- Pd3Ni5Si8 [Cm], +3% uniaxial strain along [001], other dimensions held: DFT-PBE mean distance to the nearest neighbour 2.353 Å, shortest distance from Si to its first shell of neighbours 2.261 Å, longest distance from Si to its first shell of neighbours 2.819 Å
- β-MoGe2 [I4/mmm], -0.5% biaxial strain in the (001) plane: DFT (LDA) density of states within about 0.2 eV of the Fermi level 0.284 states/eV per atom, mean Fermi velocity 3.987 10⁵ m/s
- alpha-GaAsO4 [P3121], +3% biaxial strain in the (11-20) plane: DFT-PBE energy relative to the unstrained cell 5.336 meV/atom, mean in-plane stress, positive in tension 2.142 GPa
- rhombohedral MgZnO2 (magnesium zinc oxide) [R-3m], ε_[0001] = -3%, uniaxial: rigid-ion Morse (force field) energy relative to the unstrained cell 7.312 meV/atom, uniaxial stress, positive in tension -8.241 GPa